DFT results

| Compound | Symmetry | Theory | Total magnetic moment per atom [μB/atom] |
|---|---|---|---|
| KLi2Ag3S3 | P6_3/mcm | r2SCAN+rVV10 | 0.00 |
| ZnBe3Se4 | I-42m | DFT-HSE06 | 0.00 |
| Sc2OsRh | Fm-3m | DFT-r2SCAN | 0.00 |
| NiBe8 | I4/mmm | DFT-r2SCAN | 0.00 |